Computed values

Q: What does r2SCAN+rVV10 give for a film of Nb(110) on Zr-terminated SrZrO3(101) (remark: this method failed a lab check: a work of adhesion's change between two substrates)?
A: The work of separation is 1.80 J/m², the work of adhesion (at most twice the metal's surface energy) is 1.80 J/m² and the contact angle is 106 degrees.

Task: estimate the r2SCAN with HSE06 band edges result for Mo3La/amorphous SiO2 (remark: a learned potential made the glass; doubtful).
Answer: hole barrier 5.97 eV

Task: estimate the DFT (r2SCAN) result for GaP(110) covered by RuO2.
Answer: interface energy -2.31 J/m²

Q: What does DFT (r2SCAN) give for MoTe2 monolayer with an amorphous Si0.6Ho0.4O1.8 overlayer (remark: a learned potential made the glass; this method failed its lab check)?
A: The insulator density is 4.749 g/cm³ and the insulator's optical permittivity is 2.756.